DFT results

| compound | space group | case | functional | remark | excess energy of the relaxed damaged cell over the undamaged cell [eV] |
|---|---|---|---|---|---|
| SiO2 | - | recoiling Si atom, α-quartz structure, bonded to 4 O, 180-atom cell at 0 K, kicked about 3° off the line of one of its bonds, away from that neighbour, 66° from pointing at a bonded neighbour, 68° from the c axis, on a line that passes 1.4 Å from the Si atom 4.7 Å ahead, one trajectory after a recoil of 39.1 eV | r²SCAN | not checked against measurements | 7.46 |
| SiGe | F-43m | recoiling Si atom, bonded to 4 Ge, 144-atom cell at 0 K, kicked along [0.34 0.92 -1], 49° from pointing at a bonded neighbour, on a line that passes 1.0 Å from the Si atom 3.8 Å ahead, one trajectory after a recoil of 10.9 eV | RPBE on r²SCAN geometries | not checked against measurements | 5.64 |